First-principles data

Compound; Symmetry; Case; Functional; Remark; Result
NiCu2; Immm, #71; (110) surface plane, 10.2 Å film; DFT-PBE; doubtful; electronic density of states near the Fermi level (within about 0.2 eV) 0.655 states/eV per atom
MoGeSi; I4mm, #107; -; PBEsol+SOC; -; electronic density of states near the Fermi level (within about 0.2 eV) 0.141 states/eV per atom
ZrSn2; Fddd, #70; (010) surface plane, 4.8 Å film; DFT-r2SCAN; -; electronic density of states near the Fermi level (within about 0.2 eV) 0.640 states/eV per atom
ZnO; -; (10-10) film, about 8 Å thick, with Se for the outermost O; DFT-PBEsol; doubtful; electronic density of states near the Fermi level (within about 0.2 eV) 0.137 states/eV per atom
YCo2Ge2; I4/mmm, #139; (100) surface plane, 3.9 Å film; DFT-PBE; -; electronic density of states near the Fermi level (within about 0.2 eV) 0.945 states/eV per atom
ordered Ga0.5Al0.5Sb; Cm, #8; -; DFT-PBE; -; electronic density of states near the Fermi level (within about 0.2 eV) 0.407 states/eV per atom
TaW; -; (100) slab, about 11 Å thick; DFT-PBE; -; electronic density of states near the Fermi level (within about 0.2 eV) 0.950 states/eV per atom
ZrCl; R-3m; sheet, 3 layers; LDA (VWN); doubtful; electronic density of states near the Fermi level (within about 0.2 eV) 0.248 states/eV per atom
Ge3C; P3m1; (11-20) surface, 3.6 Å film; DFT-PBE; -; electronic density of states near the Fermi level (within about 0.2 eV) 0.154 states/eV per atom
TiSi2-type TiGe2; -; (100) surface plane, 6.2 Å film; BLYP; -; electronic density of states near the Fermi level (within about 0.2 eV) 0.857 states/eV per atom
D022 TiAl3; I4/mmm, #139; (100) surface plane, 5.7 Å film; RPBE; -; electronic density of states near the Fermi level (within about 0.2 eV) 0.833 states/eV per atom
HfMoCN; P3m1, #156; (11-20) surface plane, 7.4 Å film; DFT-PBE; -; electronic density of states near the Fermi level (within about 0.2 eV) 0.533 states/eV per atom
TiAu2; I4/mmm, #139; (110) surface plane, 7.2 Å film; DFT (LDA); -; "electronic density of states near the Fermi level (within about 0.2 eV) 0.918 states/eV per atom; highest spin moment of any atom 0.004 Bohr magnetons"
γ-TiCu; -; (100) surface plane, 7.8 Å film; DFT-PBEsol; -; electronic density of states near the Fermi level (within about 0.2 eV) 0.986 states/eV per atom
PtNiGe2; Pmn21; (010) surface, 5.6 Å film; DFT-PBE; -; electronic density of states near the Fermi level (within about 0.2 eV) 0.595 states/eV per atom
delta′-Ti2N; -; (110) surface plane, 5.8 Å film; DFT-PBE; -; electronic density of states near the Fermi level (within about 0.2 eV) 1.008 states/eV per atom
Cu3Al4; C2/m, #12; (100) surface plane, 13.1 Å film; DFT-r2SCAN; -; electronic density of states near the Fermi level (within about 0.2 eV) 0.325 states/eV per atom
Co2FeAl; P4/mmm; -; rVV10; doubtful; "electronic density of states near the Fermi level (within about 0.2 eV) 0.336 states/eV per atom; spin polarization around the Fermi energy 18.65 %"
Mo; -; (111) surface plane, 7.2 Å film; SCAN; -; electronic density of states near the Fermi level (within about 0.2 eV) 0.904 states/eV per atom
NiPb3P4; I-42m; -; DFT-r2SCAN; -; electronic density of states near the Fermi level (within about 0.2 eV) 0.254 states/eV per atom
RhCo; R-3m, #166; (11-20) surface plane, 6.6 Å film; DFT-PBE; -; "electronic density of states near the Fermi level (within about 0.2 eV) 1.346 states/eV per atom; spin polarization around the Fermi energy -39.29 %; highest spin moment of any atom 2.081 Bohr magnetons"
NbMo; Cmmm; (010) surface, 13.8 Å film; AM05; -; electronic density of states near the Fermi level (within about 0.2 eV) 0.817 states/eV per atom
NaCl-type LaS; -; (001) surface plane, 11.6 Å film; PBE+SOC; -; electronic density of states near the Fermi level (within about 0.2 eV) 0.577 states/eV per atom
CdSnTe3; R3m; -; DFT-PBEsol; -; electronic density of states near the Fermi level (within about 0.2 eV) 0.574 states/eV per atom